Simulation summary

rhombohedral CuGaO2(01-12) covered by orthorhombic CrB(010)
functional: r2SCAN+rVV10
minimum atom–atom distance between film and substrate: 1.97 Å
interface dipole: -0.0341 eV

chalcopyrite BeGeAs2
functional: r2SCAN+rVV10
magnetic moment per atom: 0.0 μB per atom

cubic HfO2(111) covered by tetragonal TiAl3(101), fit 2
functional: r2SCAN+rVV10
minimum atom–atom distance between film and substrate: 1.87 Å
interface dipole: 0.955 eV

hexagonal MoTe2(0001) covered by tetragonal Li2CN2(101)
functional: r2SCAN+rVV10
work of separation W_sep: 0.258 J m-2
minimum atom–atom distance between film and substrate: 3.03 Å
interface dipole: -0.232 eV

AlxGa1−xN (x = 0.6875)/AlxGa1−xN (x = 0.875) interface, pseudomorphic on GaN(0001)
functional: HSE06 with spin–orbit coupling
conduction band offset of Al0.875Ga0.125N with respect to Al0.6875Ga0.3125N: 0.296 eV
calculated energy gap of Al0.6875Ga0.3125N: 4.45 eV
calculated energy gap of Al0.875Ga0.125N: 4.80 eV

BiGaO3/KNbO3 interface, pseudomorphic on KTaO3(001)
functional: a dielectric-dependent hybrid with spin–orbit coupling
remark: this method failed a lab check: barrier for electrons
conduction band offset of KNbO3 with respect to BiGaO3: -0.693 eV

WTe2 on PtS2
functional: HSE06 with r2SCAN's spin-orbit shift
calculated energy gap of PtS2: 2.62 eV
calculated energy gap of WTe2: 1.14 eV

C15 ZrW2(110) covered by cubic MgAu(110), fit 2
functional: r2SCAN+rVV10
work of separation W_sep: 3.25 J m-2
minimum atom–atom distance between film and substrate: 2.72 Å
Φ(MgAu) − Φ(ZrW2): 0.0772 eV

CdSe/GaSb interface, pseudomorphic on GaSb(110)
functional: HSE06 with spin–orbit coupling
remark: this method failed a lab check: barrier for electrons
conduction band offset of GaSb with respect to CdSe: 0.678 eV

hexagonal Na3As(10-10) covered by orthorhombic Nb2C(100)
functional: r2SCAN+rVV10
remark: this method failed a lab check: work of separation
work of separation W_sep: 1.50 J m-2

Tc3Ag in contact with amorphous Al2O3
functional: r2SCAN with HSE06 band edges
remark: a learned potential made the glass; doubtful
p-type SBH: 4.31 eV

vertical CaI2/WTeS heterostructure of monolayers
functional: HSE06 with r2SCAN's spin-orbit shift
calculated energy gap of WTeS: 1.65 eV
calculated energy gap of CaI2: 4.65 eV